Computed values

At the r2SCAN+rVV10 with HSE06 band edges level, a Pnma BaBr2(101)/P2_1/c HfO2(10-1) stack shows a valence offset (film less substrate) of 0.47 eV and a conduction offset (film less substrate) of 0.00 eV. According to r2SCAN+rVV10 with HSE06 band edges, a Fdd2 Sr3As4(010)/P6_3/mmc LiNbO2(0001) stack has a valence offset (film less substrate) of -0.69 eV and a conduction offset (film less substrate) of -1.92 eV.